DFT results

According to HSE06, the Ruᵢ defect in ferroelectric LN has a Ru–O nearest-neighbour bond length for charge +6 of 1.78 angstrom, a Ru–O nearest-neighbour bond length for charge +5 of 1.91 angstrom and a Ru–O nearest-neighbour bond length for charge 0 of 2.03 angstrom.
At the PBEsol level, polar orthorhombic (Pca21) Hf₀.₅Zr₀.₅O₂ with Sr on 3.12% of the cation sites and compensating vacancies on 1.56% of the O sites (biaxially strained (-2%) (111) film, one Zr₁₆Hf₁₅SrO₆₃ special quasi-random supercell, monodomain state, direction 1 the long axis and direction 3 the polar axis, with P measured from fluorite) (remark: not checked against measurements) shows an effective d33 of a film clamped by its substrate, along the film normal of -4.17 pm/V.
At the r2SCAN ΔSCF level, an O atom (neighbours Ga at 1.86 Å (which has 3 O), In at 2.10 Å (6 O), In at 2.25 Å (6 O); 2.81 Å from the defect) at interstitial H (charge -1; as H on metal; nearest metals Ga at 1.6 Å, Zn at 2.9 Å, Ga at 3.2 Å, In at 3.2 Å and Ga at 3.3 Å) in amorphous InGaZnO₄ (a-InGaZnO₄) (remark: not checked against measurements; a learned potential made the glass; usually not the lowest form at this charge; without the cell's charged background, about 0.2 eV higher per unit of positive charge) shows an O 1s binding energy relative to the average for oxygen in the defect-free film of -0.62 eV.
At the ωB97M-V/SMD//B3LYP-D4 with no outer waters level, the aqueous [YCl(OH)(H₂O)₆]⁺ ion (triangular dodecahedron, spin multiplicity 1) shows an ε_HOMO of -10.089 eV, a LUMO eigenvalue (state may have diffuse character) of 0.391 eV, a continuum solvation free energy ΔG_solv of -377.5 kJ mol⁻¹ and a magnitude of the dipole moment with the center of mass as origin of 4.25 D.